2H-tungsten diselenide [P63/mmc, #194], applied [1-100]–[11-20] shear of +3.38% / DFT-LDA (remark: doubtful) / electron effective mass: 0.44 electron masses
Ga1 Mg3 Pt4 [P4/mmm, #123] / r2SCAN meta-GGA / calculated band gap: 0.00 eV
Hg2 S7 Zn5 [I-4m2, #119], -1% biaxial strain parallel to (001) / DD-PBE0 / calculated smallest direct gap: 1.754 eV
C8H9NOSe [P-1, #2], external pressure of 1.5 GPa / GAM / hole mass (harmonic mean over directions): 3.649 m_e
Co7 Fe2 Pt3 [Cm, #8] / mBEEF / magnetic moment: 1.65 μB per atom
La3NbO7 [Pnma] / GW (G0W0 from r²SCAN) / calculated band gap: 4.77 eV; vs experimental value: La3NbO7 (phase not stated): band gap 3.9 eV (powder)
Nb5 Sb1 [Cmmm, #65] / HSE06 hybrid DFT / formation energy: -0.22 eV per atom
Cr1 Os1 Ru4 Ti6 [Immm, #71] / r2SCAN meta-GGA (remark: doubtful) / formation energy: -0.69 eV per atom
Cu2 Ni5 Ru1 [P-6m2, #187] / PET-OMat-S (machine-learned potential) / shear modulus (Hill average): 71.31 GPa / Young's modulus (Hill average): 190.6 GPa / elastic constant C11: 309.2 GPa / elastic constant C12: 162.7 GPa / elastic constant C13: 120.6 GPa / elastic constant C33: 322.9 GPa
Al2 C2 Mo1 V3 [P3m1, #156] / PET-OMat-S (machine-learned potential) / shear modulus (Hill average): 120.0 GPa / Young's modulus (Hill average): 290.9 GPa / elastic constant C11: 321.5 GPa / elastic constant C12: 74.45 GPa / elastic constant C13: 105.3 GPa / elastic constant C33: 299.6 GPa
Cd1 Mg4 S6 Zn1 [P2/m, #10] / r²SCAN+D4 / electron effective mass: 0.33 electron masses
MgHgSe2 [I-42d] / DFT-LDA / volume: 26.3 Å³ per atom
Cd2 S4 Se3 Zn5 [R3m, #160] / DFT (PBEsol) / volume: 22.1 Å³ per atom
C5H4N2O3Te2 [P-1], at 2 GPa / HSE06+D3 / calculated smallest direct gap: 2.627 eV
Au4Mg3 [Immm] / SevenNet-l3i5 (machine-learned potential) (remark: without LO-TO splitting) / highest zone-center phonon: 253 cm⁻¹
Hf3TiSe7Te [P3m1] / PET-MAD-S 1.6 (machine-learned potential) (remark: doubtful: it includes the strain energy of another functional's geometry) / formation energy: -1.42 eV per atom